DFT (PBE) predicts that Mg3Zn2O5 in C2/m has an effective mass of electrons of 0.28 mₑ.